Simulation summary

| crystal | space group | theory | remark | result |
|---|---|---|---|---|
| Ba2AgRuO6 | No. 59 | r2SCAN | - | N_4d(EF) of Ag in states/(eV·Ag atom) 0.33; N_5d(EF) of Ba in states/(eV·Ba atom) 0.040; N_4d(EF) of Ru in states/(eV·Ru atom) 0.93; N_2p(EF) of O in states/(eV·O atom) 0.27 |
| Pt7Ga3 | No. 12 | r2SCAN | metallic, and in good metals electrons carry most of the heat | bulk modulus divided by modulus of rigidity 3.80; longitudinal sound velocity 4.13 km s⁻¹; shear wave velocity 1.82 km s⁻¹; mean sound speed 2.05 km s⁻¹; Debye temp. 248 K; minimum lattice thermal conductivity 0.71 W/(m K) |